Crystal & Case & Method & Remark & D(E) averaged from about 0.2 eV below to about 0.2 eV above EF [states/eV per atom] \\
\hline
CaCuP2 & (100) film, about 10 Å thick (on the ordered crystal's own axes), with Y for the outermost Ca & PBEsol & doubtful & 0.359 \\